Calculated properties

Calculations on a sheet of WAsBr (+0.5% biaxial strain in its plane) with DFT-PBEsol yield a mean distance to the nearest neighbour of 2.583 Å, a height between the outermost atoms of 3.929 Å, a shortest distance from W to its first shell of neighbours of 2.561 Å and a longest distance from W to its first shell of neighbours of 3.112 Å.
With PBE+D3(BJ), we obtain for HfSnS2Se2 (P3m1) (-4.5% biaxial strain in the (0001) plane, other dimensions held) a mean distance to the nearest neighbour of 2.566 Å, a shortest distance from Se to its first shell of neighbours of 2.645 Å and a longest distance from Se to its first shell of neighbours of 2.645 Å.
Calculations on palmierite-type Ba3Nb2O8 (+4.5% uniaxial strain along [1-100], other dimensions held) with DFT-r2SCAN yield a mean distance to the nearest neighbour of 2.038 Å, a shortest distance from Ba to its first shell of neighbours of 2.585 Å and a longest distance from Ba to its first shell of neighbours of 2.830 Å.
Calculations on MgCdNF (P3m1) (+3% biaxial strain in the (0001) plane, other dimensions held) with DFT-PBEsol yield a mean distance to the nearest neighbour of 2.065 Å, a shortest distance from F to its first shell of neighbours of 2.054 Å and a longest distance from F to its first shell of neighbours of 2.054 Å.
With DFT-PBEsol, we obtain for TaNbO5 (Pmm2) (+3.6% shear strain between [100] and [010]) a mean distance to the nearest neighbour of 1.884 Å, a shortest distance from Nb to its first shell of neighbours of 1.800 Å and a longest distance from Nb to its first shell of neighbours of 2.195 Å.
With DFT-r2SCAN, we obtain for MoPt (P-3m1) (on the lattice of MoRu) a mean distance to the nearest neighbour of 2.696 Å and a mean distance from the Pt site to its 12 nearest neighbours of 2.744 Å.
With DFT-r2SCAN, we obtain for a sheet of ScSbSeTe2 (+2% biaxial strain in its plane) a mean distance to the nearest neighbour of 2.881 Å, a height between the outermost atoms of 6.815 Å, a shortest distance from Sb to its first shell of neighbours of 2.814 Å and a longest distance from Sb to its first shell of neighbours of 2.814 Å.
With DFT-r2SCAN, we obtain for HgZn3Se2Te2 (Pmm2) (+1% biaxial strain in the (001) plane, other dimensions held) a mean distance to the nearest neighbour of 2.572 Å, a shortest distance from Hg to its first shell of neighbours of 2.699 Å and a longest distance from Hg to its first shell of neighbours of 2.813 Å.
Calculations on TiAs (P6_3/mmc) (-1.5% uniaxial strain along [1-100], other dimensions held) with DFT-PBE yield a mean distance to the nearest neighbour of 2.552 Å, a shortest distance from Ti to its first shell of neighbours of 2.525 Å and a longest distance from Ti to its first shell of neighbours of 2.640 Å.
With DFT-PBE, we obtain for HfGeO4 (P-4m2) (on the lattice of HfTiO4) a mean distance to the nearest neighbour of 1.976 Å and a mean distance from the Ge site to its 4 nearest neighbours of 1.954 Å.
With DFT-PBE, we obtain for Sb3As (R-3m) (+3% biaxial strain in the (0001) plane, other dimensions held) a mean distance to the nearest neighbour of 2.784 Å, a shortest distance from As to its first shell of neighbours of 2.784 Å and a longest distance from As to its first shell of neighbours of 2.784 Å.
With DFT-PBE, we obtain for a nanosheet of GeBiSbTe4 (-2% uniaxial strain in its plane, at right angles to a shortest lattice vector) a mean distance to the nearest neighbour of 2.986 Å, a height between the outermost atoms of 11.30 Å, a shortest distance from Te to its first shell of neighbours of 2.816 Å, a longest distance from Te to its first shell of neighbours of 3.307 Å and a transverse strain in the plane of 0.545 %.
With rev-vdW-DF2, we obtain for H (I4/mmm) (-2.4% uniaxial strain along [001]) a mean distance to the nearest neighbour of 0.751 Å and a mean transverse strain of 1.173 %.
Calculations on As2P5Br3 (Cm) (on the lattice of As2P5Cl3) with PBE+D3(BJ) yield a mean distance to the nearest neighbour of 2.423 Å and a mean distance from the Br site to its 2 nearest neighbours of 2.703 Å.
With DFT-PBEsol, we obtain for a nanosheet of BiSbSe3 a mean distance to the nearest neighbour of 2.800 Å, a height between the outermost atoms of 6.927 Å, a lattice constant a of 4.046 Å, a lattice constant b of 7.033 Å and a mean distance from the Se site to its first shell of neighbours of 2.914 Å.
Calculations on In (Cmce) with DFT-PBEsol yield a mean distance to the nearest neighbour of 2.840 Å, a lattice constant a of 5.165 Å, a lattice constant b of 8.699 Å, a lattice constant c of 5.044 Å and a mean distance from the In site to its 7 nearest neighbours of 3.051 Å.
Calculations on Mg2CdZn2O5 (R3m) (+3% uniaxial strain along [0001], other dimensions held) with DFT-r2SCAN yield a mean distance to the nearest neighbour of 2.008 Å, a shortest distance from O to its first shell of neighbours of 1.972 Å and a longest distance from O to its first shell of neighbours of 2.249 Å.
Calculations on LiAlTaP3 (Ama2) (+1.5% shear strain between [001] and [010]) with DFT-PBEsol yield a mean distance to the nearest neighbour of 2.386 Å, a shortest distance from Li to its first shell of neighbours of 2.493 Å and a longest distance from Li to its first shell of neighbours of 2.577 Å.
Calculations on HfTaSi4 (F222) (+2.4% shear strain between [100] and [010]) with DFT-PBE yield a mean distance to the nearest neighbour of 2.592 Å, a shortest distance from Si to its first shell of neighbours of 2.565 Å and a longest distance from Si to its first shell of neighbours of 3.331 Å.
With DFT-r2SCAN, we obtain for WMo2C3 (P-6m2) (+2% uniaxial strain along [1-100], other dimensions held) a mean distance to the nearest neighbour of 2.206 Å, a shortest distance from C to its first shell of neighbours of 2.205 Å and a longest distance from C to its first shell of neighbours of 2.222 Å.
Calculations on a sheet of SnTe (-0.75% uniaxial strain in its plane, at right angles to a shortest lattice vector) with DFT-PBEsol yield a mean distance to the nearest neighbour of 2.886 Å, a height between the outermost atoms of 3.139 Å, a shortest distance from Sn to its first shell of neighbours of 2.886 Å, a longest distance from Sn to its first shell of neighbours of 3.170 Å and a transverse strain in the plane of 0.416 %.
Calculations on ordered GaAs0.5Sb0.5 (P3m1) (on the lattice of In2AsSb) with DFT-PBEsol yield a mean distance to the nearest neighbour of 2.676 Å and a mean distance from the Ga site to its 4 nearest neighbours of 2.733 Å.
Calculations on a nanosheet of Bi2S3 with DFT (LDA) yield a mean distance to the nearest neighbour of 2.744 Å, a height between the outermost atoms of 6.562 Å, a lattice constant a of 3.951 Å and a mean distance from the S site to its first shell of neighbours of 2.814 Å.
With r2SCAN+D3(BJ), we obtain for MoReSe4 (Cm) (on the lattice of MoReTe4) a mean distance to the nearest neighbour of 2.540 Å and a mean distance from the Se site to its 3 nearest neighbours of 2.558 Å.